First-principles data

| crystal | space group | system | observed | theory | remark | result |
|---|---|---|---|---|---|---|
| TiPt₂S₂Se₄ | - | 2D slab | - | revPBE | doubtful | electron affinity 4.79 eV |
| Cd₂Zn₂TeSe₃ | R3m | - | - | PBEsol | doubtful: the cell and its end members may not have kept one structure | energy of mixing from CdZnSe2 and CdZnTe2 in the R3m structure 0.566 meV/atom |
| In₄AlGaAs₆ | C222 | - | - | PBE | - | energy of mixing from In2GaAs3 and In2AlAs3 in the I-4m2 structure 0.935 meV/atom |
| InGa₂PAs₂ (112̄0) | P3m1 | 8.1 Å thick | - | HSE06 | - | calculated smallest direct gap 2.063 eV |
| rock-salt GeC | Fm-3m | (001) surface, 8.7 Å film | - | LDA | - | work function 4.74 eV |
| NaAlSi | P4/nmm | - | - | r2SCAN | - | density of states within about 0.4 eV of the Fermi level 0.109 states/eV per atom |
| zinc telluride (1 1 0) | - | 10.9 Å thick | ZnTe (cubic, F-43m): electron affinity = 3.5 eV | LDA | - | electron affinity 3.98 eV |
| aluminum orthotantalate | Pbcn | neutral Ta_{Al} center, 48-atom supercell, referenced to the pure elements | - | PBEsol | - | formation energy 3.33 eV |
| WMo₃S₅Se₃ | Cm | neutral Se_{S} center (site 4 of 5), 24-atom supercell, referenced to the pure elements | - | MACE-MPA-0 (machine-learned potential) | doubtful: it includes the strain energy of another functional's geometry | formation energy 0.53 eV |
| Zn5S3Se2 | Cm | - | - | Stillinger-Weber (force field) | - | volume 21.2 Å³/atom |
| hafnium(IV) oxide (1 0 0) | P4₂/nmc | 8.9 Å thick | - | PBEsol | - | ionization potential 5.14 eV |
| ZrTiGeSi3 | C2 | - | - | LDA | - | lattice constant a 4.940 Å; lattice constant b 8.439 Å; lattice constant c 5.009 Å; density 5.407 g/cm³; mean distance to the nearest neighbour 2.590 Å; β of the conventional cell 119.5 ° |
| CoSi2 | - | (110) film, about 10 Å thick | - | PBE | - | work function 4.71 eV |
| HfMoN2 | P-6 | Zr substituting for Hf (3-fold site), 16.7% Zr | - | r2SCAN | - | density of states within about 0.4 eV of the Fermi level 0.196 states/eV per atom |
| In₃GaN₃As (112̄0) | P3m1 | 3.6 Å thick | - | PBEsol | - | surface energy 0.51 J/m2 |
| VSn₂SSe₅ | Cm | - | - | PBE+D3(BJ) | - | mean spacing of the layers 5.772 Å |
| cadmium aluminum oxide | Cmcm | - | - | SevenNet-0 (machine-learned potential) | - | volume 9.8 Å³/atom |
| Rb₂ScInF₆ | Fm3̄m | - | - | PBE | - | density 3.658 g/cm³; mean distance to the nearest neighbour 2.347 Å; lattice constant a 9.312 Å; mean distance from Rb to its 12 nearest neighbours 3.306 Å |
| CsCl-type thallium monoiodide (1 1 0) | - | 8.9 Å thick | bulk TlI (Cmcm): band gap = 2.79 eV | HSE06@PBE | - | calculated band gap 2.31 eV |
| YScF₆ | Fm3̄m | Zr_{Y} center, 1 out of 4 | - | revPBE | - | net spin moment of the cell 1 μB; largest spin moment on one atom 0.529 μB |
| Al₄BiAs₂Sb (112̄0) | R3m | 4.3 Å thick | - | PBE+D3 | - | ionization potential 5.05 eV |
| NbW2MoSi8 | Cmmm | (010) surface, 11.9 Å film | - | r2SCAN | - | density of states within about 0.2 eV of the Fermi level 0.384 states/eV per atom |
| Al₃InP₂As₂ | Pm | - | - | GFN1-xTB (tight binding) | - | shear modulus (Hill average) 26.85 GPa; Young's modulus (Hill average) 70.77 GPa; energy of mixing from In2PAs and Al2PAs in the Pmn21 structure -171.3 meV/atom |
| Ga3P2As | P3m1 | (11-20) surface, 3.9 Å film | - | PBEsol | doubtful: it includes the strain energy of another functional's geometry | surface energy 0.63 J/m2 |